Pd₄Sr₂As₃Sb (space group P4̄m2) by r2SCAN+SOC => average volume per atom 20.8 Å3/atom